1. a-Al$_{2}$O$_{3}$ with an OH site density of 7.2 sites/nm², reaction WF6 → WF5* + F*, 1.11 nm² supercell: r²SCAN+rVV10 (remark: one patch of a glass that a learned potential made; other bonds change too; the slab has a lower form) W-O distance of the bond formed in the reaction, in the product geometry 1.76 Å, F-Al distance of the bond formed in the reaction, in the product geometry 1.85 Å